Computed values

* CH₃C(CH₃)N adsorbed on the N/Ti-terminated TiN(100) surface: RPBE//rev-vdW-DF2 (remark: the same calculation in rev-vdW-DF2 missed its lab check) reaction energy to form it from the gases CH₄, NH₃ and H₂ 3.39 eV
* an isolated pair of neutral Rb and Hf atoms, lowest electronic state found, spin-unrestricted: scalar-relativistic r²SCAN ⟨S²⟩ value at R = 2.4 Å 3.81, ⟨S²⟩ value at R = 2.6 Å 3.83, ⟨S²⟩ value at R = 2.8 Å 3.84, ⟨S²⟩ value at R = 3 Å 3.84
* C(CCH₂)CHCH(O)CHCH ring adsorbed on Ru(10-11): rev-vdW-DF2 (remark: this method missed its lab check) reaction energy to form it from the gases CH₄, H₂O and H₂ 5.60 eV
* a-Al₂SiO₅, reaction Al-O + H2O → Al-OH + H-O of one molecule with one Al-O bond, one bond chosen for a low-lying TS, d(Al–O) = 1.92 Å, ∠Al–O–Al = 124° and 127° from this bond, 5 O on the attacked Al, 3 Al on the leaving O: r²SCAN+rVV10 (remark: this method missed its lab check on reaction energies; a learned potential made the glass; other bonds change too; the search is unsure in glasses with a metal) reaction energy relative to the gas-phase molecule and the pristine glass (negative = exothermic) -1.44 eV
* diamond (C), carbon vacancy, charge +1, spin 1/2, about C2v symmetry, nucleus: C with 4 C at 1.48 to 1.55 Å, 1.48 Å from the atom with the most spin, mean of 2 alike: DD-PBE0 on HSE06 geometries A_iso(¹³C) -11.3 MHz, b(¹³C) (where A∥ = a + 2b) 2.12 MHz, Voronoi spin population of the atom 0.005 electrons
* TS of the protolysis TiBr₄(g) + H₂O₂(g) → Ti(OOH)Br₃(g) + HBr(g), via the spin-singlet route: ωB97X-D3(BJ) interatomic distance R(H-Br) of the incipient bond 1.66 Å, Mayer bond order (MBO) of the H–Br bond being formed 0.57
* amorphous SiO2 with 4.1 OH per nm², (ethylcyclopentadienyl)(pyrrolyl)ruthenium adsorbed on a full inhibitor layer of bis(dimethylamino)dimethylsilane (bound by SiMe2(NMe2)2 + H* → SiC4H12N* + C2H7N; 2.1 per nm²), 1.45 nm² cell, gas at 10 Pa: transition-state theory on rev-vdW-DF2//r²SCAN+rVV10 (remark: not checked against measurements; one patch of a glass that a learned potential made; the slab has a lower form; with estimated vibrations) common logarithm of the fraction of sites occupied by the intact molecule at equilibrium at 250 °C, disregarding reactions -8.9
* gas-phase reaction ZrCp2Me2 + H2O → ZrCp2Me(OH) + CH4: r²SCAN-D4//PBE0-D3(BJ) (remark: not checked against measurements; the barrier from the reactants' complex may be much higher) one-step enthalpic barrier at 298 K, measured from the isolated reactants 8.4 kJ/mol
* β-Si₃N₄ (0001) facet functionalized with NH₂ at 6.0/nm² and NH at 6.0/nm², surface N atom (bonded to 3 H and Si; donating an H bond to N, donating an H bond to O; level with the adsorbate-free surface's top heavy atom) beside reacted CF3COOH (split into C2F3O2 (with no bond to the surface) and H (on N)), surface coverage 0.67 nm⁻²: PBEsol ΔSCF on r²SCAN+rVV10 geometries (remark: its lab check passed, but had no case like this; other products may be lower) N 1s binding energy (referenced to the vacuum level of the adsorbate-free surface, calibrated to one measured line) 404.16 eV, N 1s binding energy shift relative to the substrate peak 3.61 eV
* Ge (Fd-3m) with Si on 0.463% of the Ge sites (2.0×10²⁰ cm⁻³), periodic array of neutral dopants, at the undoped r2SCAN lattice, no spin-orbit coupling, conduction band edge taken at L: DFT-r2SCAN (remark: the same calculation in HSE06 missed its lab check; other states lie between the host-like edges; the band edge that is followed isn't the host's outermost in this method) calculated doping-induced band gap change between the host-like band edges 0.004 eV
* aq. reaction producing H₂O + SiH₃(OGeH₃) from H₂O₂ + SiH₃(GeH₃), pure water as a continuum only, non-dissociated solutes at 1 mol/L: r²SCAN-D4/SMD//B3LYP-D4 (remark: checked against only a few measurements) reaction Gibbs energy Δ_rG at 25 °C -416.5 kJ/mol
* Cu (space group Fm-3m, cubic), isolated 1.77 nm thick (110) slab, 14 monolayers, 300 K, transport along [001]: DFT-r2SCAN (remark: not checked against measurements) ballistic conductance per unit width 22.1 G₀/nm, ballistic conductance per unit cross-sectional area 0.969 ×10¹⁵ S/m², ballistic conductance per area normalized to the bulk value 0.875, bulk-normalized conductivity (CRTA, same τ as bulk) 0.789
* a-InGaZnO (In:Ga:Zn = 1:1:2), O atom (bonded to 2 In and 2 Zn; 3.16 Å from the defect) at an O vacancy (charge +2; the missing O was bonded to 1 In and 3 Zn; nearest metals Zn at 2.0 Å, Zn at 2.0 Å, Zn at 2.3 Å, In at 2.4 Å and In at 3.3 Å): LAK on r²SCAN geometries (remark: such values missed their lab check; a learned potential made the glass; includes a lasting rearrangement of the glass) electric quadrupole coupling constant C_Q of the O-17 nucleus 1.92 MHz
* Ge in place of one Al atom 1.1 Å below the Al-terminated Al3Ta(110) surface: rev-vdW-DF2 h_Ge above the clean-surface top atomic plane -0.94 Å, deviation of the germanium atom from the regular lattice position 0.11 Å, Ge–Ta nearest-neighbour distance 2.68 Å, Ge–Al nearest-neighbour distance 2.74 Å, Ge Bader charge -1.04 e, maximum displacement of the host atoms 0.06 Å
* zinc-blende ZnS (space group F-43m, cubic), vacancy–vacancy complex (v_Zn–v_Zn), most stable configuration of each charge state: DFT-r2SCAN (remark: the pair may not be bound; not checked against measurements) (-2/-3) CTL above the VBM 1.39 eV, dε(-2/-3)/dP, referenced to the VBM -25 meV/GPa, pressure derivative of the (-2/-3) level depth below the conduction-band minimum 84 meV/GPa
* Re (space group P63/mmc), I1 stacking fault on (0001), under 3% tensile strain along the plane's normal, counting the work against that constant stress: DFT-r2SCAN (remark: not checked against measurements) fault energy per unit area 39.4 mJ/m²
* monoclinic ZrO₂, substitutional carbon impurity at the oxygen site, charge -1, spin 1/2, on the O site with 4 Zr at a mean 2.21 Å, about C1 symmetry, nucleus: O with 4 Zr at 2.16 to 2.25 Å, 2.69 Å from the atom with the most spin: PBEsol on HSE06 geometries (remark: this charge is never the stable one) isotropic hyperfine parameter a for ¹⁷O -6.98 MHz, oxygen-17 anisotropic hyperfine constant b, defined by A∥ = a + 2b -5.90 MHz, ¹⁷O quadrupole coupling constant -0.68 MHz, Voronoi spin population of the atom 0.039 electrons
* amorphous InGaZnO4 of low density (5.53 g/cm³), O atom (bonded to 2 In and 2 Ga; 2.83 Å from the defect) at an O vacancy holding one H (charge -1; as H on metal; the missing O was bonded to 2 In and 1 Zn; nearest metals In at 2.0 Å, In at 2.1 Å, Zn at 2.7 Å, Zn at 3.5 Å and In at 3.6 Å): HSE06 on r²SCAN geometries (remark: such values missed their lab check; a learned potential made the glass; it may ionize in a larger cell; metals trap two of the electrons, and in HSE06 such forms are almost never as stable as charge +1; the sign means little, as η is near 1) electric quadrupole coupling constant C_Q of the O-17 nucleus -2.51 MHz
* gaseous BaI, name: barium monoiodide: PBE0-D3(BJ)//ωB97X-D3(BJ) (remark: not checked against measurements; the ion may have a lower form; the neutral has a lower form) AIE 5.03 eV
* reaction Co(tmeda)Cl* → CoCl* + tmeda* on Si-terminated CoSi2(111), tmeda: tetramethylethylenediamine: harmonic transition-state theory on optB88-vdW//rev-vdW-DF2 (remark: the same calculation in rev-vdW-DF2 missed its lab check on barriers; only an estimate, as no saddle converged) log10 of the forward rate coefficient in s⁻¹ at 200 °C 10.6, log10 of the forward rate coefficient in s⁻¹ at 300 °C 11.0, log10 of the forward rate coefficient in s⁻¹ at 400 °C 11.3, log10(k_rev/s⁻¹) at 300 °C, per site at unit coverages 9.0
* gas-phase protolysis RhCp(CO)2 + N2H4 → Rh(NH2NH)(CO)2 + CpH: transition-state theory with Eckart tunneling on r²SCAN-D4//ωB97X-D3(BJ) (remark: the same calculation in ωB97M-V missed its lab check on rates) decadic logarithm of the reaction rate constant in cm³ per molecule per second at 100 °C in the high-pressure limit -28.4, decadic logarithm of the reaction rate constant in cm³ per molecule per second at 200 °C in the high-pressure limit -25.5, decadic logarithm of the reaction rate constant in cm³ per molecule per second at 300 °C in the high-pressure limit -23.6, decadic logarithm of the reaction rate constant in cm³ per molecule per second at 400 °C in the high-pressure limit -22.2
* Au2ScAl (space group Fm-3m): TASK (remark: not checked against measurements; the lattice has imaginary phonons at 295 K in one or more functionals) specific Sharvin conductance, (001) plane 0.698 ×10¹⁵ S/m², specific Sharvin conductance, (110) plane 0.734 ×10¹⁵ S/m², specific Sharvin conductance, (111) plane 0.782 ×10¹⁵ S/m², mean ballistic G/A, averaged over all planes 0.740 ×10¹⁵ S/m²
* gaseous Al(vinyl)2, name: divinylaluminium: binary-encounter-Bethe (BEB) theory on Hartree-Fock orbitals with an ωB97M-V threshold (remark: not checked against measurements) peak electron-impact TICS 13.4 Å², electron kinetic energy at the ionisation cross-section peak (E_peak) 64 eV
* bare GaN(10-10), neutral Mg atom on Ga's site, in-plane supercell area 1.32 nm²: RPBE//r²SCAN+rVV10 (remark: r2SCAN+rVV10 missed its lab check; a carrier lies partly on the slab's underside; may include the trapping of the dopant's carrier) energy change on moving the atom from the sixth layer to the top layer -0.84 eV, segregation energy, 6th atomic layer → 2nd atomic layer (negative = favourable) 0.16 eV, segregation energy from the 6th to the 3rd atomic layer, negative if favorable -0.30 eV, E_seg, 6th → 4th layer (negative if favorable) -0.02 eV